1. LaCo2Ge2 [I4/mmm], (001) surface, ending in half a plane of La over Ge: r2SCAN meta-GGA isotropic part of the surface stress tensor (positive for tension) 0.9 N/m
2. La2Mg4PtAg [Amm2], (010) face, La2Mg4PtAg termination above La2Mg4PtAg: r2SCAN meta-GGA isotropic part of the surface stress tensor (positive for tension) 0.5 N/m
3. Hg4TeSe3 [Pmn21], (110) face, HgTe termination above HgSe: r2SCAN+rVV10 isotropic part of the surface stress tensor (positive for tension) 0.3 N/m
4. U2N2Se [P-3m1], (10-10) surface, ending in half a plane of UN over half a plane of UN and Se: r2SCAN meta-GGA isotropic part of the surface stress tensor (positive for tension) 0.5 N/m
5. TiW7 [Im-3m], (100) face, a half-occupied layer of W termination above TiW3: r2SCAN meta-GGA isotropic part of the surface stress tensor (positive for tension) 2.7 N/m
6. Ca2NiAl3 [P63/mmc], (0001) face, a half-occupied layer of Ni termination above Ca: r2SCAN meta-GGA isotropic part of the surface stress tensor (positive for tension) 0.9 N/m
7. La4PSe3 [Cmmm], (110) face, a half-occupied layer of Se termination above 2 La: r2SCAN+rVV10 isotropic part of the surface stress tensor (positive for tension) 0.4 N/m
8. Ta6SnSb [Pm-3], (110) surface, ending in half a plane of SnSb over 2 Ta: r2SCAN meta-GGA isotropic part of the surface stress tensor (positive for tension) 3.3 N/m